First-principles data

crystal; case; theory; remark; result
gaseous NbOBr; name: bromooxoniobium; PBE0-D3(BJ)//ωB97X-D3(BJ); the singlet is spin-contaminated, so the true gap is probably about twice this; ΔE_elec(singlet − triplet) 0.30 eV
non-crystalline InGaZnO₄ with 6.9 surface OH groups per square nanometer; "reaction HfCl4 → HfCl3* + Cl* at a full inhibitor layer of butanethiol (bound by BuSH + OH* → C4H9S* + H2O; 5.2 per nm²), lateral cell area 1.16 nm², under 10 Pa of gas"; transition-state theory on optB88-vdW//r²SCAN+rVV10; "not checked against measurements; a surface atom is drawn up, over an unknown barrier; from a constrained structure, not a true saddle; in the adsorbed product the ligand only bridges to the surface; one patch of a glass that a learned potential made; the product can fall back, so it assumes a further step that takes 1 s; the slab has a lower form; the top may be a constrained point on the way into the layer; with estimated vibrations"; "log10(r_net / s⁻¹) per site at 150 °C, competing reactions neglected -12.9; log10(r_net / s⁻¹) per site at 250 °C, competing reactions neglected -13.1; log10(r_net / s⁻¹) per site at 350 °C, competing reactions neglected -13.2"